Simulation summary

Experimentally, As2SnZn (I-42d) has a band gap of 0.7 eV. Within G₀W₀@r2SCAN, chalcopyrite As2SnZn (I-42d) (geometry: r2SCAN-rVV10) is found to have a theoretical E_g^dir of 0.70 eV.